First-principles data

DFT-HSE06 gives LiSi2N3 (space group Cmc21) a formation enthalpy of -1.2 eV atom⁻¹.